Simulation summary

With DFT (LDA), we obtain for MgZn3CdTe5 (P1) (remark: doubtful: it includes the strain energy of another functional's geometry) an energy of formation of -0.48 eV per atom.
With DFT-PBEsol, we obtain for Pb2TiNbO6 (P4/mmm) (-1% biaxial strain in the (001) plane) a volume of 12.5 Å³ per atom.
With BEEF-vdW, we obtain for Zr2TiTe6 (C2/m) a volume of 31.0 Å³ per atom.
With DFT-r2SCAN, we obtain for triclinic Ag2 O6 P1 Ta1 (P-1) a density of 6.383 g/cm³, a mean distance to the nearest neighbour of 1.768 Å, a lattice constant a of 6.441 Å, a lattice constant b of 6.496 Å, a lattice constant c of 7.200 Å and a mean distance from P to its 4 nearest neighbours of 1.538 Å.
Calculations on monoclinic Ge1 O7 Sc2 Ti1 (Cm) with PET-OMAD-S (machine-learned potential) yield a shear modulus (Hill average) of 49.32 GPa, a Young's modulus (Hill average) of 132.4 GPa, a highest zone-centre vibration of the computed cell of 931.7 cm⁻¹, a Poisson's ratio (Hill average) of 0.343, a longitudinal speed of sound in a polycrystal of 7.330 km/s and a transverse speed of sound in a polycrystal of 3.587 km/s.
With WC, we obtain for monoclinic Ga3 Hf4 Si5 (Cm) a theoretical band gap of 0.00 eV.
Calculations on monoclinic Ge3 Pb1 Si3 Sn1 (Pm) with DFT (LDA) yield a volume of 24.4 Å³ per atom.
With r2SCAN+SOC, we obtain for tetragonal Cu1 Mg2 Sn1 (P4/mmm) (on the lattice of Mg2AuSn) a density of states within about 0.2 eV of the Fermi level of 0.323 states/eV per atom.